Calculated properties

TbTiGe (P4/nmm) / r2SCAN meta-GGA / Ge 4p orbital occupancy per atom: 3.3 / centroid of the occupied Ge 4p PDOS (EF = 0): -2.34 eV
tetragonal K4PoSe (P4/mmm) / r2SCAN+rVV10 / average volume of potassium atoms by Bader partitioning: 25.5 Å3 / average volume of polonium atoms by Bader partitioning: 74.7 Å3 / average volume of selenium atoms by Bader partitioning: 58.3 Å3